Calculated properties

When ordered In0.5Ga0.25Al0.25Sb (#25) ((001) biaxial strain, ε = +2%) is calculated with PBEsol, the longest In bond length in the first coordination shell is 2.820 Å and the strain component in the direction normal to (001) is -2.002 %.

We ran PBEsol on In2AlP2Sb (#44) ((100) biaxial strain, ε = +0.75%) and found that its longest In bond length in the first coordination shell is 2.763 Å and its strain component in the direction normal to (100) is -0.496 %.

We ran PBE on In3AlNSb3 (Pmm2) (+0.5% biaxial strain in the (001) plane) and found that its longest In bond length in the first coordination shell is 2.830 Å and its strain component in the direction normal to (001) is -0.615 %.

When InGaAl4N6 (#8) ((010) biaxial strain, ε = -3%) is calculated with PBE, the longest In bond length in the first coordination shell is 2.129 Å and the strain component in the direction normal to (010) is 2.254 %.

We ran r2SCAN on Sc4In3YN8 (#6) ((001) biaxial strain, ε = +1.6%) and found that its longest In bond length in the first coordination shell is 2.401 Å and its strain component in the direction normal to (001) is -0.804 %.

When ordered Al0.75In0.25N (#8) (-0.75% [010] uniaxial strain) is calculated with r2SCAN, the longest In bond length in the first coordination shell is 2.120 Å and the avg. transverse strain ε_T is 0.187 %.

When InCu3O2 (#3) (-1.2% [100] uniaxial strain) is calculated with PBE, the longest In bond length in the first coordination shell is 2.562 Å and the avg. transverse strain ε_T is 0.583 %.

We ran LDA on ordered Y3In0.5Ga0.5N4 (#12) (-0.8% [010] uniaxial strain) and found that its longest In bond length in the first coordination shell is 2.347 Å and its avg. transverse strain ε_T is 0.233 %.

When ordered InAs0.75Sb0.25 (#8) (-0.8% [100] uniaxial strain) is calculated with PBEsol, the longest In bond length in the first coordination shell is 2.797 Å and the avg. transverse strain ε_T is 0.203 %.

We ran PBEsol on indium niobate (#65) ((010) biaxial strain, ε = +3.6%) and found that its longest In bond length in the first coordination shell is 2.219 Å and its strain component in the direction normal to (010) is -2.050 %.

We ran r2SCAN on ordered Sc0.8In0.2N (#12) ((001) biaxial strain, ε = +2%) and found that its longest In bond length in the first coordination shell is 2.372 Å and its strain component in the direction normal to (001) is -1.151 %.

We ran PBE on In4Ga2P5As (#6) ((100) biaxial strain, ε = +2%) and found that its longest In bond length in the first coordination shell is 2.697 Å and its strain component in the direction normal to (100) is -1.996 %.

When In4Sn (#12) ((001) biaxial strain, ε = +0.75%) is calculated with PBE, the longest In bond length in the first coordination shell is 3.647 Å and the strain component in the direction normal to (001) is -0.488 %.

When In6Se7 (#11) (-1% [100] uniaxial strain) is calculated with PBE, the longest In bond length in the first coordination shell is 3.560 Å and the avg. transverse strain ε_T is 0.337 %.

We ran PBE on Au4In7Bi (Amm2) (+1.6% biaxial strain in the (100) plane) and found that its longest In bond length in the first coordination shell is 3.448 Å and its strain component in the direction normal to (100) is -1.554 %.

We ran PBEsol on In4Ga2P3As3 (Cm) (-1% biaxial strain in the (001) plane) and found that its longest In bond length in the first coordination shell is 2.612 Å and its strain component in the direction normal to (001) is 0.690 %.

When AuAg2CuIn12 (#25) (pressurized to 1 GPa) is calculated with r2SCAN, the longest In bond length in the first coordination shell is 3.338 Å and the change in cell volume is -1.855 %.

When Mg2AuIn (Pmm2) is calculated with PBE, the longest In bond length in the first coordination shell is 3.461 Å.

When In2NP (#26) is calculated with PBEsol, the longest In bond length in the first coordination shell is 2.220 Å.

When In6SbBi5 (Pmm2) (+2% biaxial strain in the (001) plane) is calculated with PBE, the longest In bond length in the first coordination shell is 3.916 Å and the strain component in the direction normal to (001) is -2.444 %.

When In5AlP6 (Pm) (+0.5% biaxial strain in the (001) plane) is calculated with PBE, the longest In bond length in the first coordination shell is 2.628 Å and the strain component in the direction normal to (001) is -0.272 %.

We ran r2SCAN on AgCuIn2 (#25) (pressurized to 4 GPa) and found that its longest In bond length in the first coordination shell is 3.234 Å and its change in cell volume is -5.440 %.

When InGa3Al2N6 (#8) ((001) biaxial strain, ε = -1.5%) is calculated with PBE, the longest In bond length in the first coordination shell is 2.163 Å and the strain component in the direction normal to (001) is 0.751 %.

We ran r2SCAN on InAl5N6 (#8) ((100) biaxial strain, ε = +2.4%) and found that its longest In bond length in the first coordination shell is 2.143 Å and its strain component in the direction normal to (100) is -1.756 %.

When ordered In0.5Ga0.5N (#26) (-0.5% [001] uniaxial strain) is calculated with PBE, the longest In bond length in the first coordination shell is 2.186 Å.

When InAlSe2 (Cm) (+1% uniaxial strain along [100]) is calculated with PBE+D3(BJ), the longest In bond length in the first coordination shell is 2.775 Å and the avg. transverse strain ε_T is -0.798 %.

When Ag3CuIn8 (#21) is calculated with r2SCAN, the longest In bond length in the first coordination shell is 3.763 Å.

We ran PBEsol on AgInCuSn (Pm) (+2.4% biaxial strain in the (001) plane) and found that its longest In bond length in the first coordination shell is 3.207 Å.

When ordered Sc0.25In0.375Al0.375N (#35) is calculated with PBE, the longest In bond length in the first coordination shell is 2.185 Å.

When InGaAl2N4 (Pm) (-1% biaxial strain in the (001) plane) is calculated with PBE, the longest In bond length in the first coordination shell is 2.163 Å and the strain component in the direction normal to (001) is 0.671 %.

When In2AlPSb2 (#12) (pressurized to 2 GPa) is calculated with PBE, the longest In bond length in the first coordination shell is 3.129 Å and the change in cell volume is -5.633 %.

When ordered In0.5Ga0.5As0.75Sb0.25 (#8) ((001) biaxial strain, ε = -3%) is calculated with PBEsol, the longest In bond length in the first coordination shell is 2.754 Å and the strain component in the direction normal to (001) is 2.725 %.